According to r2SCAN + spin-orbit coupling, CaMgMnF6 [P-31c] has a magnetic anisotropy constant of -0.12 MJ/m³ and a magnetic anisotropy energy of -0.087 meV per magnetic atom.

At the r2SCAN level, Ga1 H5 Sr1 [Pnma] (at a temperature of 300 K) shows a lattice thermal conductivity of 2.2 W/(m K), an isotopically pure lattice thermal conductivity of 2.2 W/(m K), a lattice thermal conductivity in 100 nm grains of 1.9 W/(m K), a lattice thermal diffusivity of 1.3 mm²/s and a heat capacity weighted anharmonic linewidth percent of frequency of 3.2.

According to r2SCAN, Ce1 H7 Ni4 Pd1 [F-43m] has a band centre from the Fermi level (filled shells, Ce 4f) of -0.30 eV.

According to r2SCAN, metavariscite-type InPO4·2H2O (at a temperature of 300 K) has a lattice thermal conductivity (a) of 2.3 W/(m K) and a lattice thermal conductivity (b) of 2.2 W/(m K).

At the r2SCAN + spin-orbit coupling level, Al1 V2 Zn1 [P4/mmm] shows an orbital moments (spins along a, V) of -0.016 μB.

At the r2SCAN+rVV10 level, Ag1 In2 P1 Se2 [I-4m2] shows a mean on site force constant (Ag) of 51 N/m, a mean on site force constant (In) of 140 N/m, a mean on site force constant (P) of 166 N/m and a mean on site force constant (Se) of 119 N/m.

According to r2SCAN, B1 Ir3 Sc1 [Pm-3m] has a field gradient Vzz (Ir) of -10.9 ×10²¹ V/m², a field gradient's asymmetry (Ir) of 0.00, a quadrupole coupling size (Ir) of 215 MHz and a highest NQR line (Ir) of 107 MHz.

According to HSE06 + spin-orbit coupling, holes in Cu1 In1 S1 Se1 [I2_12_12_1] has a Seebeck coefficient at 600 K (doping 1e+18 per cm³) of 666 μV/K, a Seebeck coefficient at 600 K (doping 1e+19 per cm³) of 468 μV/K, a Seebeck coefficient at 600 K (doping 1e+20 per cm³) of 278 μV/K and a Seebeck coefficient at 600 K (doping 1e+21 per cm³) of 118 μV/K.